Calculated properties

We ran HSE06 on Al on Si's site next to interstitial F in α-quartz SiO2 (space group P3221) (charge -1, spin 1/2, about C1 symmetry, nucleus: O with 1 Si at 1.70 Å and 1 Al at 1.83 Å, with the most spin) and found that its isotropic ¹⁷O hyperfine coupling a is -42.1 MHz, its axial ¹⁷O hyperfine coupling b (A∥ = a + 2b) is -118 MHz, its quadrupole coupling eQVzz/h of ¹⁷O is -11.1 MHz, its field-gradient asymmetry η is 0.56, its net spin on the atom (in its Voronoi cell) is 0.732 electrons and its net s spin on the atom (in its PAW sphere) is 0.011 electrons.